DFT results

H-precovered Si(001)-(2×1), reaction site excepted, with one C atom as the nearest non-bonded top-layer neighbour of like type, reaction Si2H6(g) → SiH3* + SiH3* (dissociative adsorption) at the two atoms of one dimer (bare Si and bare Si), slab model with a 2.36 nm² lateral cell; RPBE//r2SCAN+rVV10 (remark: r2SCAN+rVV10 missed its lab check on barriers); activation barrier (from the adsorbed state) 0.67 eV; transition-state energy (relative to the separated reactants) 0.81 eV; reverse barrier 2.70 eV; overall barrier (largest rise from any state to a later one) 0.81 eV